First-principles data

La6P5S (space group C2/m), neutral P vacancy (site 2 of 3), 36-atom cell / r2SCAN+SOC / electronic density of states near the Fermi level (within about 0.4 eV): 0.326 states/eV per atom
AgCuAl<sub>4</sub> (space group P3m1) / r²SCAN / cell volume per atom: 15.4 Å3/atom
WSSe (space group Pnnm), neutral Se-on-W antisite, 24-atom cell, from the pure elements / LDA (remark: doubtful: it includes the strain energy of another functional's geometry) / formation energy E<sub>f</sub>: 5.58 eV
Cs2K4I5Br (space group Amm2) / PET-OMat-S (machine-learned potential) / ΔH<sub>f</sub>: -1.64 eV atom⁻¹
BeB<sub>2</sub>C<sub>2</sub> (space group Pmmn), Al<sub>B</sub> defect (site 3 of 3), 1 in 16 / HSE06 (remark: doubtful: it includes the strain energy of another functional's geometry) / ΔE<sub>sub</sub>: 3.95 eV
SrBe<sub>2</sub>P<sub>2</sub> (space group I4/mmm), neutral P<sub>Be</sub> defect, 25-atom cell / HSE06 / computed widest DOS gap near the Fermi level E<sub>F</sub>: 0.439 eV / computed energy gap between occupied and unoccupied states: 0.000 eV
BeZnS<sub>2</sub> (space group Pmc2<sub>1</sub>), (010) surface, 18.8 Å film / HSEsol (remark: doubtful: it includes the strain energy of another functional's geometry) / surface energy per unit area: 0.60 J/m²
Zr<sub>2</sub>Sn<sub>2</sub>S<sub>3</sub>Se<sub>5</sub> (space group P3m1), As<sub>Se</sub> defect (site 2 of 5), 1 in 20 / BEEF-vdW (remark: doubtful: the moment doesn't fit the electron count, so bands are partly filled on this k-mesh) / total spin moment per cell: 0.556 μ_B / maximum local spin moment: 0.105 μ_B
Co<sub>3</sub>RhCu<sub>4</sub>Al<sub>8</sub> (space group Imm2) / r²SCAN / electronic density of states near the Fermi level (within about 0.4 eV): 0.142 states/eV per atom / mixing energy relative to RhCuAl<sub>2</sub> and CoCuAl<sub>2</sub> in the Cmme structure: 4.889 meV/atom
CdZn7O8 (space group P3m1), neutral O interstitial, 48-atom cell / HSE06 / computed widest DOS gap near the Fermi level E<sub>F</sub>: 1.846 eV / computed energy gap between occupied and unoccupied states: 1.846 eV
Ca2Ir2InSn3 (space group Cm), (010) surface, 4.3 Å film / HSE12s / electronic density of states near the Fermi level (within about 0.2 eV): 0.456 states/eV per atom
Co3Ni4Cu (space group P2/m), neutral Ni-on-Co antisite (site 1 of 2), 32-atom cell, from the pure elements / SevenNet-l3i5 (machine-learned potential) / formation energy E<sub>f</sub>: -0.04 eV